DFT results

formula & system & method & remark & result \\
\hline
B interstitial near the amorphous Al2O3/amorphous InGa3Zn2O8 interface & 1.4 Å into the amorphous InGa3Zn2O8 from interface 2, bonded to 4 O at charge +3, bonded to 1 Ga + 2 O at charge +1 & TASK & one site in one model; one charge is only metastable; includes a wider rearrangement of the stack; not converged with the cell's size; an unsure charge correction; its depth differs with its charge; the same calculation in HSE06 missed its lab check & +3/+2 trap level above the valence band edge of amorphous InGa3Zn2O8 4.46 eV \\
Mg_Ga with added H near the a-HfO2/a-InGa3Zn2O8 interface & z = 2.9 Å into amorphous InGa3Zn2O8, with z = 0 at interface 1 & TASK & one site in one model; a metastable level in HSE06; its depth differs with its charge; the same calculation in HSE06 missed its lab check & +1/0 trap level above the valence band edge of amorphous InGa3Zn2O8 0.48 eV \\